LDA predicts that K2SbNbO6 (space group Pmm2, No. 25) has a calculated widest gap near the Fermi level of 0.351 eV and a calculated gap between filled and empty levels of 0.351 eV.

LAK gives InAl5As6 (space group P1, No. 1) a calculated widest gap near the Fermi level of 2.134 eV and a calculated gap between filled and empty levels of 2.134 eV.

PBE0@PBE gives In2GaAlO6 (space group P-6m2) a calculated widest gap near the Fermi level of 3.897 eV and a calculated gap between filled and empty levels of 3.897 eV.

HSE06 predicts that a neutral vacancy on the Te sublattice (VTe) (next to 3 Ge and 3 Sc) in ScGe2SbTe5 (space group P3m1, No. 156) (36 atoms per supercell) has a calculated widest gap near the Fermi level of 0.774 eV and a calculated gap between filled and empty levels of 0.774 eV.

PBE predicts that a neutral Li interstitial defect (Li_{i}) in HfSnO4 (space group Cmmm, No. 65) (24 atoms per supercell) has a calculated widest gap near the Fermi level of 2.284 eV and a calculated gap between filled and empty levels of 0.000 eV.

BLYP predicts that ZrHfO4 (space group P-4m2, No. 115) has a calculated widest gap near the Fermi level of 4.368 eV and a calculated gap between filled and empty levels of 4.368 eV.

HSE06@PBE gives Ge at the Si position (GeSi) in 3C-SiC (1-in-16 replacement) a calculated widest gap near the Fermi level of 2.282 eV and a calculated gap between filled and empty levels of 2.282 eV. Experimentally, undoped SiC (3C, F-43m) has a band gap of 2.36 eV (298 K).

HSE06 predicts that a neutral vacancy on the Sc sublattice (VSc) (site 2 of 2) in Sc2GaAlS6 (space group R3, No. 146) (30 atoms per supercell) (remark: doubtful: the moment doesn't fit the electron count, so bands are partly filled on this k-mesh) has a calculated widest gap near the Fermi level of 1.668 eV, a calculated gap between filled and empty levels of 0.000 eV, a net spin moment of the cell of 2.5 μB and a largest spin moment on one atom of 0.295 μB.

PBE0@PBE gives BiSbAs2O10 (space group P-1, No. 2) a calculated widest gap near the Fermi level of 3.114 eV and a calculated gap between filled and empty levels of 3.114 eV.

TPSS predicts that a neutral vacancy on the S sublattice (VS) in CdPbSSe (space group R3m, No. 160) (28 atoms per supercell) has a calculated widest gap near the Fermi level of 0.477 eV and a calculated gap between filled and empty levels of 0.477 eV.

HSEsol predicts that a neutral vacancy on the Al sublattice (VAl) (next to 1 Al and 3 S) in Al2SeS (space group P-6m2, No. 187) (+1.5% biaxial strain in the (0001) plane of the ordered structure, 32-atom supercell) (remark: doubtful) has a calculated widest gap near the Fermi level of 1.187 eV and a net spin moment of the cell of 1 μB.

PBE gives a neutral vacancy on the Sb sublattice (VSb) in Al2AsSb (space group R3m, No. 160) (28 atoms per supercell) (remark: doubtful: the moment doesn't fit the electron count, so bands are partly filled on this k-mesh) a calculated widest gap near the Fermi level of 0.752 eV and a calculated gap between filled and empty levels of 0.000 eV.

PBE gives a neutral vacancy on the Ga sublattice (VGa) (site 1 of 2) in InGa4P5 (space group Imm2, No. 44) (30 atoms per supercell) a calculated widest gap near the Fermi level of 0.933 eV and a calculated gap between filled and empty levels of 0.000 eV.

PBE gives WMo3S3Te5 (space group P1, No. 1) a calculated widest gap near the Fermi level of 0.467 eV and a calculated gap between filled and empty levels of 0.467 eV.

RPBE gives neutral In on the Ga site (InGa) (site 2 of 4) in InGa4AlN6 (space group P3m1, No. 156) (36 atoms per supercell) a calculated widest gap near the Fermi level of 0.832 eV and a calculated gap between filled and empty levels of 0.832 eV.

PBEsol gives calcite-type SrCO3 (space group R-3c, No. 167) a calculated widest gap near the Fermi level of 4.691 eV and a calculated gap between filled and empty levels of 4.691 eV.